First-principles data

Compound; Case; Theory; Remark; Excess energy over the monoclinic thin film [meV per formula unit]
silicon-doped Hf0.5Zr0.5O2 in the polar Pca2_1 phase, Si on 6.25% of cation sites; in-plane cell vectors of the polar phase's (001) plane scaled by +2% biaxial strain, own orientation of lowest energy, one special quasi-random Hf15Zr15Si2O64 cell; HSE06 on r2SCAN+rVV10 geometries; not checked against measurements; 66.6
t-phase HfO2 (P42/nmc) with 6.25% Al (cation-site basis) and 1.56% compensating O vacancies (O-site basis); in-plane cell vectors of the polar phase's (111) plane scaled by +3% biaxial strain, own orientation of lowest energy, one special quasi-random Hf30Al2O63 cell; r2SCAN+rVV10; "this method missed its lab check; the tetragonal cell is distorted, and is tetragonal only on average"; 39.2
tetragonal (P42/nmc) Hf0.5Zr0.5O2 with Al on 6.25% of the cation sites and compensating vacancies on 1.56% of the O sites; clamped to the polar phase's (111) plane at +3% biaxial strain, in its own lowest orientation, one quasi-random Hf15Zr15Al2O63 cell; r2SCAN+rVV10; "this method missed its lab check; the tetragonal cell is distorted, and is tetragonal only on average"; 12.6
Si-substituted Pbca HfO2 (antipolar orthorhombic), Si/(all cations) = 6.25%; in-plane cell vectors of the polar phase's (111) plane scaled by +3% biaxial strain, own orientation of lowest energy, one special quasi-random Hf30Si2O64 cell; r2SCAN meta-GGA; not checked against measurements; 96.2
Ge-substituted Pbca Hf0.5Zr0.5O2 (antipolar orthorhombic), Ge/(all cations) = 6.25%; in-plane cell vectors of the polar phase's (111) plane scaled by +3% biaxial strain, own orientation of lowest energy, one special quasi-random Hf15Zr15Ge2O64 cell; r2SCAN meta-GGA; not checked against measurements; 84.7
tetragonal (P42/nmc) ZrO2 with Ge on 6.25% of the cation sites; clamped to the polar phase's (001) plane at +3% biaxial strain, in its own lowest orientation, one quasi-random Zr30Ge2O64 cell; r2SCAN meta-GGA; "the same calculation in r2SCAN+rVV10 missed its lab check; the tetragonal cell is distorted, and is tetragonal only on average"; 35.5
gallium-doped Hf0.5Zr0.5O2, antipolar orthorhombic phase (Pbca), 6.25% of cation sites doped, 1.56% of oxygen sites vacant as compensation; in-plane cell vectors of the polar phase's (001) plane scaled by +3% biaxial strain, own orientation of lowest energy, one special quasi-random Hf15Zr15Ga2O63 cell; r2SCAN meta-GGA; not checked against measurements; 110.6
Al-substituted polar orthorhombic ZrO2 with Al on 6.25% of cation sites and 1.56% of the O sites vacant to compensate it; in-plane cell vectors of the polar phase's (001) plane scaled by +3% biaxial strain, own orientation of lowest energy, one special quasi-random Zr30Al2O63 cell; DFT (PBEsol); not checked against measurements; 82.7
ZrO2 in the tetragonal P42/nmc phase with 6.25% silicon substitution on the cation sublattice; in-plane cell vectors of the polar phase's (001) plane scaled by +1% biaxial strain, own orientation of lowest energy, one special quasi-random Zr30Si2O64 cell; r2SCAN+rVV10; "this method missed its lab check; the tetragonal cell is distorted, and is tetragonal only on average"; -3.2
titanium-doped HfO2 in the polar Pca2_1 phase, Ti on 6.25% of cation sites; in-plane cell vectors of the polar phase's (001) plane scaled by +3% biaxial strain, own orientation of lowest energy, one special quasi-random Hf30Ti2O64 cell; r2SCAN+rVV10; not checked against measurements; 83.8